amorphous Al2O3 with 7.2 OH per nm², Br atom (bonded to Al of the surface) of reacted SiBr4 (split into Br3HOSi (with OH from the slab, with no bond to the surface) and Br (on Al)), coverage 0.90 per nm²
functional: r2SCAN ΔSCF on r2SCAN+rVV10 geometries
remark: its lab check passed, but had no case like this; one small patch, and a learned potential made the glass; the surface is metastable, as it has a lower form; other products may be lower
Br 3d5/2 BE (vs. E_vac of the adsorbate-free surface, one-point calibration to experiment): 73.91 eV